Simulation summary

compound, space group, case, lab value, method, remark, result
Ni5SnP, P4/mmm, -, -, r2SCAN, -, "near-Fermi-level density of states (DOS, window half-width ≈ 0.2 eV) 0.569 states/eV per atom; Voigt–Reuss–Hill shear modulus 68.21 GPa; Hill-averaged Young's modulus 183.1 GPa; C11 278.8 GPa; C12 157.1 GPa; C13 147.7 GPa"
Ni2AgSn, Ama2, at 8 GPa, -, HSE06, -, "near-Fermi-level density of states (DOS, window half-width ≈ 0.2 eV) 0.390 states/eV per atom"
TiC, "P-6m2, no. 187", at the lattice parameters of MoC, -, PBEsol+SOC, -, "near-Fermi-level density of states (DOS, window half-width ≈ 0.2 eV) 0.217 states/eV per atom"
SnBiAs2, "R3m, no. 160", -, -, rVV10, -, "near-Fermi-level density of states (DOS, window half-width ≈ 0.2 eV) 0.541 states/eV per atom; mean magnitude of the group velocity on the Fermi surface 5.874 10⁵ m/s"
Pd8Al, "I4/mmm, no. 139", -, -, BLYP, doubtful, "near-Fermi-level density of states (DOS, window half-width ≈ 0.2 eV) 1.030 states/eV per atom"
ZrNiSb, "Cmcm, no. 63", -, -, rev-vdW-DF2, -, "near-Fermi-level density of states (DOS, window half-width ≈ 0.2 eV) 0.714 states/eV per atom"
TaZr3Co4, Pmmm, -, -, PBEsol, -, "near-Fermi-level density of states (DOS, window half-width ≈ 0.2 eV) 1.106 states/eV per atom; spin polarization near the Fermi level 8.03 %; largest local magnetic moment (spin contribution) 0.857 μB; magnetocrystalline anisotropy K per atom (K > 0 for an easy axis) 0.015 meV atom⁻¹; E_MCA/V (easy axis positive) 0.161 MJ/m³; orbital magnetic moment of the most magnetic element 0.023 μB"
Si3C2, "I-4m2, no. 119", -, -, OFR2, -, "near-Fermi-level density of states (DOS, window half-width ≈ 0.2 eV) 0.417 states/eV per atom"
Y3Pd3CdIn2, "Amm2, no. 38", -, -, r2SCAN, -, "near-Fermi-level density of states (DOS, window half-width ≈ 0.2 eV) 0.611 states/eV per atom"
Ti2V3Fe, "R-3m, no. 166", -, -, TM, -, "near-Fermi-level density of states (DOS, window half-width ≈ 0.2 eV) 0.941 states/eV per atom"
Ga2In2As3Sb, P3m1, -, -, HSE06, -, "near-Fermi-level density of states (DOS, window half-width ≈ 0.2 eV) 0.016 states/eV per atom; Voigt–Reuss–Hill shear modulus 33.34 GPa; Hill-averaged Young's modulus 84.10 GPa; C11 105.7 GPa; C12 39.35 GPa; C13 27.87 GPa"
Co3Zn2Ge, "P-3m1, no. 164", -, -, LDA, -, "near-Fermi-level density of states (DOS, window half-width ≈ 0.2 eV) 0.423 states/eV per atom"
Pd3Si4, "C2/m, no. 12", (100) in-plane biaxial strain of +3%, -, r2SCAN, "doubtful: the average over energy may be far from the value at the Fermi level itself, and can even change the other way", "near-Fermi-level density of states (DOS, window half-width ≈ 0.2 eV) 0.345 states/eV per atom"
Au4Zn2Al, "I4/mmm, no. 139", (001) in-plane biaxial strain of +1.6%, -, PBEsol, -, "near-Fermi-level density of states (DOS, window half-width ≈ 0.2 eV) 0.293 states/eV per atom; average of the two in-plane principal stresses (tension taken as positive) 0.683 GPa"
Hf3Zr3GaBi2, "P-62m, no. 189", (11-20) in-plane biaxial strain of +3%, -, PBEsol, -, "near-Fermi-level density of states (DOS, window half-width ≈ 0.2 eV) 0.385 states/eV per atom; strain-induced change in total energy 21.52 meV atom⁻¹; average of the two in-plane principal stresses (tension taken as positive) 5.093 GPa"
Os4FeGa5, P4/mmm, "+1.6% biaxial strain in the (110) plane, other dimensions held", -, r2SCAN, -, "near-Fermi-level density of states (DOS, window half-width ≈ 0.2 eV) 0.675 states/eV per atom; spin polarization near the Fermi level -15.01 %; largest local magnetic moment (spin contribution) 2.352 μB"
Mg6SnAl, "P4/mmm, no. 123", (100) in-plane biaxial strain of +1.5%, -, vdW-DF2, -, "near-Fermi-level density of states (DOS, window half-width ≈ 0.2 eV) 0.442 states/eV per atom; strain-induced change in total energy 2.082 meV atom⁻¹; average of the two in-plane principal stresses (tension taken as positive) 0.915 GPa"
Zr4TaN4, "I4/m, no. 87", -, -, LDA, -, "near-Fermi-level density of states (DOS, window half-width ≈ 0.2 eV) 0.328 states/eV per atom"
Mo4S3, R-3m, -, -, r²SCAN+rVV10, -, "near-Fermi-level density of states (DOS, window half-width ≈ 0.2 eV) 0.579 states/eV per atom"
MnPd, P4/mmm, +2% biaxial strain in the (001) plane, "unstrained MnPd (CuAuI type, P4/mmm): ordered moment 4.4 μB (for Mn, 298 K, neutron diffraction)", LDA, not the ground state, "near-Fermi-level density of states (DOS, window half-width ≈ 0.2 eV) 0.678 states/eV per atom; mean magnitude of the group velocity on the Fermi surface 4.570 10⁵ m/s; spin polarization near the Fermi level -53.01 %; largest local magnetic moment (spin contribution) 3.648 μB; average of the two in-plane principal stresses (tension taken as positive) 1.829 GPa"
Au5Ag4Sb, "P3m1, no. 156", at a pressure of 16 GPa, -, HSE06, -, "near-Fermi-level density of states (DOS, window half-width ≈ 0.2 eV) 0.204 states/eV per atom"
AgCuZnGeTe4, "I-4, no. 82", -, -, LDA, -, "near-Fermi-level density of states (DOS, window half-width ≈ 0.2 eV) 0.120 states/eV per atom"
CoCuAl2, "I4/mmm, no. 139", [110] axis strained uniaxially by -2%, -, TM, -, "near-Fermi-level density of states (DOS, window half-width ≈ 0.2 eV) 0.483 states/eV per atom"
Fe5Pt4Ni, "P4/mmm, no. 123", -, -, PBEsol+SOC, -, "near-Fermi-level density of states (DOS, window half-width ≈ 0.2 eV) 0.771 states/eV per atom; largest local magnetic moment (spin contribution) 2.868 μB; largest orbital moment magnitude on any atom 0.067 μB"